Q: What does r2SCAN meta-GGA give for a defect pair of interstitial nitrogen and interstitial nitrogen in AlN (aluminum nitride) (charge 0, C1 symmetry, local vibrational mode: the 2nd highest of 3, mainly a stretch of N-N)?
A: The ¹⁴N → ¹⁵N isotope shift of the harmonic frequency with both defect N atoms substituted is -23.8 cm^-1 and the change in harmonic vibrational wavenumber when one ¹⁴N lying 1.39 Å from the defect's nitrogen is replaced by ¹⁵N is -12.7 cm^-1.